According to r²SCAN ΔSCF on r²SCAN+rVV10 geometries, a Sn atom (in C4H13N2OSn; bonded to O and 2 N, and to 2 O of the surface) of the adsorbed product of the step O-Sn(NMe2)3* + H2O → O-Sn(NMe2)2(OH)* + HNMe2 (earlier: Sn(NMe2)4 binds at O-H and loses NMe2 as HNMe2) on hydroxylated cubic bixbyite In₂O₃(111) (3.4 bridging OH/nm²) (adsorbed at an areal density of 0.56/nm²) (remark: not checked against measurements; the product may have lower forms) has a core-level Sn 3d5/2 binding-energy shift (relative to Sn bonded to 4 N in gaseous Sn(NMe2)4) of -1.09 eV, an initial-state part of the Sn 3d5/2 shift (relative to Sn bonded to 4 N in gaseous Sn(NMe2)4) of -0.28 eV and a final-state (screening) part of the Sn 3d5/2 shift (relative to Sn bonded to 4 N in gaseous Sn(NMe2)4) of -0.81 eV.
At the r²SCAN ΔSCF on r²SCAN+rVV10 geometries level, a Sn atom (in ClHOSn; bonded to O and Cl, and to 2 O of the surface) of the adsorbed product of the step O-SnCl3* + H2O → O-SnCl2(OH)* + HCl (earlier: SnCl4 binds at O-H and loses Cl as HCl) on hydroxylated wz-ZnO(0001) (5.6 μ-OH nm⁻²) (adsorbed at an areal density of 0.92/nm²) (remark: not checked against measurements; the slab has an unscreened polarization field; the product may have lower forms; less sure, as electrons probably drifted into a level that the hole pulls down) shows a core-level Sn 3d5/2 binding-energy shift (relative to Sn bonded to 4 Cl in gaseous SnCl4) of -4.98 eV and a final-state (screening) part of the Sn 3d5/2 shift (relative to Sn bonded to 4 Cl in gaseous SnCl4) of -1.19 eV.